First-principles data

r²SCAN-D4//ωB97X-D3(BJ) predicts that the gas-phase dissociative ionization e⁻ + n-C4H10 → nBu + H⁺ + 2 e⁻ (parent molecule: butane) has a 0 K thermochemical limit for the reaction of 17.66 eV.

r²SCAN gives an interstitial O2 molecule in amorphous InGaZnO4 (cooled at 270 K/ps) (at a site beside a void where it rests at charge 0 as a triplet O2 molecule, with O bonded to no metal, and O bonded to In at 2.59 Å) (remark: a learned potential made the glass; not checked against measurements, and a related check on crystals missed; one site in one model) an acceptor level (0/-) below E_c of 0.83 eV.